Calculated properties

Q: What does DFT (PBEsol) give for TaPt2 (Fd-3m) (remark: without LO-TO splitting)?
A: The highest zone-center phonon is 313 cm⁻¹.

Task: estimate the r2SCAN meta-GGA result for MgZn2SeTe2 (P3m1) (remark: without LO-TO splitting).
Answer: highest zone-center phonon 313 cm⁻¹

Q: What does PET-OMat-S (machine-learned potential) give for Cu2MnGeSe4 (I-42m) (remark: without LO-TO splitting)?
A: The highest zone-center phonon is 242 cm⁻¹.

Q: What does HSE06 hybrid DFT give for PdNiCuIn (Pmmm) (remark: without LO-TO splitting)?
A: The highest zone-center phonon is 221 cm⁻¹.

Task: estimate the PET-OMat-S (machine-learned potential) result for MgCuP (P4/nmm) (remark: without LO-TO splitting).
Answer: highest zone-center phonon 347 cm⁻¹

Q: What does SevenNet-0 (machine-learned potential) give for TiTaMo4 (F-43m) (remark: without LO-TO splitting)?
A: The highest zone-center phonon is 262 cm⁻¹.

Q: What does DFT (PBEsol) give for Zn2BiI (P4/mmm) (remark: without LO-TO splitting)?
A: The highest zone-center phonon is 128 cm⁻¹.

Task: estimate the DFT (PBEsol) result for InGa3Al2N6 (C222) (-2% (001) biaxial strain) (remark: without LO-TO splitting).
Answer: highest zone-center phonon 721 cm⁻¹